With SevenNet-0 (machine-learned potential), we obtain for AgYS2 in No. 113 a bulk modulus B of 61 GPa.

With rVV10, we obtain for SbAsTe3 in No. 62 a bulk modulus B of 29 GPa.

Calculations on SnCr2Nb6 in No. 44 with PET-OMat-S (machine-learned potential) yield a bulk modulus B of 158 GPa.

Calculations on In2PAs in No. 123 with PET-OMAD-S (machine-learned potential) yield a bulk modulus B of 69 GPa.

Calculations on CrNbB8 in No. 12 with DFT-HSE06 yield a bulk modulus B of 271 GPa.

With DFT-PBEsol, we obtain for GaCuNiLa in No. 160 a bulk modulus B of 88 GPa.

Calculations on Zn6Ti2Sc in No. 191 with PET-MAD-S 1.6 (machine-learned potential) yield a bulk modulus B of 88 GPa.

With DFT-PBEsol, we obtain for SnCdBeSiP4 in No. 82 a bulk modulus B of 79 GPa.

With MACE-MPA-0 (machine-learned potential), we obtain for In2Pd4La in No. 139 a bulk modulus B of 96 GPa.

With DFT-PBEsol, we obtain for Sn2ZnNiPt2La3 in No. 38 a bulk modulus B of 96 GPa.

Calculations on SnAu2Ba in No. 194 with PET-OMat-S (machine-learned potential) yield a bulk modulus B of 42 GPa.

Calculations on Ge2SSe3 in No. 8 with SevenNet-l3i5+D3(BJ) (machine-learned potential) (remark: doubtful: it relaxed to a cell whose proportions differ from the given one's by over 8%) yield a bulk modulus B of 15 GPa.